Calculated properties

Q: What does r2SCAN+rVV10 give for Cs3Mo15Te17 (P63/m)?
A: The compression modulus is 35 GPa.

Task: estimate the HSE06 result for BaGd2MgO5 (Immm).
Answer: calculated smallest direct band-gap energy Eg,dir 4.37 eV and calculated E_gap with SO coupling 4.36 eV